DFT results

Formula; Symmetry; Method; Result
Rb₆KO; C2/c; anisotropic Eliashberg theory in r²SCAN; superconducting temperature by anisotropic Eliashberg theory in r2SCAN 0.0 K
ScHf₂N₃; C2/m; r2SCAN; "density 10.71 g/cm³; energy above competing phases 0 meV/atom; cohesive energy 7.27 eV/atom; states at Fermi level 0.23 per eV per atom"
Sr₇In₃N₂(131) surface; Cmmm; PBEsol; surface energy 0.6 J/m2
Ba₅OS₄; R-3m; rev-vdW-DF2; formation energy -2.3 eV/atom